First-principles data

According to r2SCAN ΔSCF on HSE06 geometries, an Al atom (bonded to 4 O at 1.73 to 1.85 Å; 2.5 Å from the defect's centre; 5.1 Å into the amorphous Al2O3 from the interface) at an O vacancy with added F (charge +1; 5.1 Å into the amorphous Al2O3 from the interface) in a stack of amorphous Al2O3 on amorphous In3GaZn2O8 (remark: atoms' shifts narrowly missed their lab check; one small model of the interface; the frozen core made Al's shifts 12% off in test molecules) has a core-level Al 2p binding-energy shift (relative to the same atom without the defect) of 0.67 eV.
According to PBEsol ΔSCF on HSE06 geometries, an Al atom (bonded to 4 O at 1.76 to 2.02 Å and 1 S at 2.26 Å; bonded to the added S; 0.1 Å into the amorphous InGa3Zn2O8 from the interface) at an O vacancy with added S (charge 0; 0.6 Å into the amorphous Al2O3 from the interface) in a stack of amorphous Al2O3 film on amorphous InGa3Zn2O8 (remark: atoms' shifts narrowly missed their lab check; one small model of the interface; includes a wider rearrangement of the stack; the frozen core made Al's shifts 12% off in test molecules) has a core-level Al 2p binding-energy shift (relative to the same atom without the defect) of -0.07 eV, an initial-state part of the Al 2p shift (relative to the same atom without the defect) of 0.16 eV and a final-state (screening) part of the Al 2p shift (relative to the same atom without the defect) of -0.23 eV.
According to PBEsol ΔSCF on HSE06 geometries, an Al atom (bonded to 4 O at 1.70 to 1.83 Å; 2.5 Å from the defect's centre; 4.5 Å into the amorphous Al2O3 from the interface at the Ga face (0001) of Al0.25Ga0.75N) at interstitial H (charge -1; 3.4 Å into the amorphous Al2O3 from the interface at the Ga face (0001) of Al0.25Ga0.75N) in a stack of Al2O3 on Al0.25Ga0.75N(0001) (remark: atoms' shifts narrowly missed their lab check; one small model of the interface; the glass has partly ordered; the frozen core made Al's shifts 12% off in test molecules) has a core-level Al 2p binding-energy shift (relative to the same atom without the defect) of -0.15 eV, an initial-state part of the Al 2p shift (relative to the same atom without the defect) of -0.13 eV and a final-state (screening) part of the Al 2p shift (relative to the same atom without the defect) of -0.02 eV.
At the PBEsol ΔSCF on r2SCAN geometries level, C_N–S_N in 2H-aluminum nitride (charge 0, atom: Al with 1 C at 1.87 Å, 2 N at 1.87 Å and 1 S at 2.23 Å, 1.9 Å from the defect) (remark: such values missed their lab check, which had only other elements) shows a core-level Al 2p binding-energy shift (relative to the perfect crystal) of -0.59 eV.
According to HSE06 ΔSCF on r2SCAN geometries, La_Al–O_i in alpha-aluminium oxide (R-3c, rhombohedral) (charge -2, atom: Al with 6 O at 1.86 to 1.92 Å, 3.3 Å from the defect) (remark: such values missed their lab check, which had only other elements) has a core-level Al 2p binding-energy shift (relative to the perfect crystal) of -0.96 eV.
At the r2SCAN ΔSCF level, Al on La's site next to Al on La's site in hexagonal La2O3 (P-3m1) (charge 0, atom: Al with 4 O at 1.77 to 1.86 Å and 1 Al at 2.65 Å, part of the defect) (remark: such values missed their lab check, which had only other elements) shows a core-level Al 2p binding-energy shift (relative to Al on La's site at charge 0) of 0.37 eV, an initial-state part of the Al 2p shift (relative to Al on La's site at charge 0) of 0.32 eV and a final-state (screening) part of the Al 2p shift (relative to Al on La's site at charge 0) of 0.05 eV.
According to HSE06 ΔSCF, an Al atom (bonded to 5 O at 1.75 to 1.98 Å; 2.5 Å from the defect's centre; 2.0 Å into the amorphous Al2O3 from the interface) at an O vacancy with added 2 H (charge +2; 1.0 Å into the amorphous Al2O3 from the interface) in a stack of Al2O3/Si(001) interface (remark: atoms' shifts narrowly missed their lab check; one small model of the interface; includes a wider rearrangement of the stack; the passivant doesn't stay bonded at the defect; the frozen core made Al's shifts 12% off in test molecules) has a core-level Al 2p binding-energy shift (relative to the same atom without the defect) of 0.36 eV.
According to LAK ΔSCF on r2SCAN geometries, an Al atom (bonded to 3 O at 1.79 to 1.91 Å and 2 Mo at 2.66 to 2.97 Å; 2.3 Å into the amorphous Al2O3 from the electrode's outer plane) in a stack of metal-insulator-metal structure with Mo(110) electrodes and an amorphous Al2O3 dielectric (remark: atoms' shifts narrowly missed their lab check; one small model of the interface; the stack has a lower, rebuilt form; the shift's zero is unsure by a few tenths of an eV; the frozen core made Al's shifts 12% off in test molecules) has a core-level Al 2p binding-energy shift (relative to the mean line 3 to 5.5 Å from the metal in the amorphous Al2O3) of -1.74 eV.
At the PBEsol ΔSCF on r2SCAN geometries level, Al_Y–Zr_Y in C-type yttrium(III) oxide (charge +1, on the Y site with 6 O at 2.28 Å and the Y site with 6 O at 2.25 to 2.33 Å, atom: Al with 4 O at 1.81 to 1.91 Å, part of the defect) (remark: such values missed their lab check, which had only other elements) shows a core-level Al 2p binding-energy shift (relative to Al on Y's site at charge 0) of 0.39 eV.